DFT results

Calculations on EuY(BO$_3$)$_2$ [R$\bar{3}$, No. 148] with r²SCAN shifted to the HSE06 gap yield a direct absorption edge (α = 1 μm⁻¹) of 3.09 eV, a calculated onset energy in excess of the band gap E$_g$ of 0.07 eV, a direct absorption edge (α = 10 μm⁻¹) of 3.23 eV, a 589 nm absorption coefficient due to k-conserving transitions of 0.00 per μm and an ideal solar cell efficiency η (thickness L = 0.5 μm, direct absorption) of 3.5 %.

Calculations on NaH$_2$F$_3$ [Pnma, No. 62] with r2SCAN yield a per-atom electron population of the occupied H(1s) states of 0.3, a hydrogen 1s band centre (filled states only, valence band top at zero) of -4.68 eV, a per-atom electron population of the occupied F(2p) states of 5.7 and a fluorine 2p band centre (filled states only, valence band top at zero) of -1.09 eV.

Calculations on Li$_2$MnSiO$_4$(CO$_3$) [P2$_1$/m, No. 11] with r²SCAN+U shifted to the HSE06 gap yield a direct absorption edge (α = 1 μm⁻¹) of 3.73 eV, a calculated onset energy in excess of the band gap E$_g$ of 0.19 eV, a direct absorption edge (α = 10 μm⁻¹) of 3.96 eV, a 589 nm absorption coefficient due to k-conserving transitions of 0.00 per μm and an ideal solar cell efficiency η (thickness L = 0.5 μm, direct absorption) of 0.7 %.

Calculations on SrCaCu$_4$Al$_2$ [P$\bar{6}$m2, No. 187] with r2SCAN yield an unscreened Drude plasma energy of 5.89 eV, a smallest principal Drude plasma energy ħω_p of 2.72 eV, a lowest plasmon energy ħω_pl of 3.26 eV, an extent of the optically clear region above the plasmon energy of 0.00 eV, a Q$_{LSP}$ (−ε′/ε″) at 633 nm of 0.99 and a solar absorptance at zero transmittance of 31 %.